First-principles data

the surface reaction N2H4(ads) + F(ads) → NH2NH(ads) + HF(ads) on Mo(321) was studied in RPBE//rev-vdW-DF2, where its activation barrier with respect to the separately adsorbed reactants equals 1.27 eV.
Within r2SCAN+rVV10//rev-vdW-DF2, the surface reaction CH3CH2OH(ads) + Cl(ads) → CH3CH2O(ads) + HCl(ads) on Ru(0001) (remark: the same calculation in rev-vdW-DF2 missed its lab check) is found to have an activation barrier with respect to the separately adsorbed reactants of 1.95 eV.
Within rev-vdW-DF2, the surface reaction Ir(CH2CHCH2)(CO)3(ads) + H(ads) → Ir(CO)3(ads) + CH3CHCH2(ads) on Ir(211) (remark: this method missed its lab check; a lower minimum lies just before the saddle; only an estimate, as no saddle converged) is found to have an activation barrier with respect to the separately adsorbed reactants of 0.58 eV.
Within rev-vdW-DF2, the surface reaction CH3C(ads) + O(ads) → CH2C(ads) + OH(ads) on Cu(111) (remark: this method missed its lab check) is found to have an activation barrier with respect to the separately adsorbed reactants of 0.83 eV.